With r2SCAN+D3(BJ), we obtain for ScAlBi2O6 (Cm) an average electronic part of the relative permittivity of 5.182 and a direction-averaged n(0) of 2.276.

With r²SCAN, we obtain for Rb2PdSe2 (Immm) an average electronic part of the relative permittivity of 5.668 and a direction-averaged n(0) of 2.381.